compound & symmetry & functional & volume per atom [Å³ per atom] \\
\hline
SnGeO$_{4}$ & Pmn2$_{1}$ & SevenNet-0 (machine-learned potential) & 11 \\